Calculated properties

Crystal & Case & Method & Remark & Distance from O to the nearest host atom [Å] & Coordination number of O \\
\hline
single O atom inserted into amorphous Ru$_{70}$Ta$_{30}$ & mean over cells, at the highest saddle of the easiest endless path & r²SCAN & a learned potential made the glass & 1.98 & 4 \\